- the Σ35 (513)[11-2] symmetric tilt grain boundary in diamond-cubic Si: PBEsol (remark: from thin grains and few k-points, so it can be tenths of an eV off) EHO − E_VBM(bulk) -0.04 eV, lowest unoccupied level relative to the bulk CBM 0.21 eV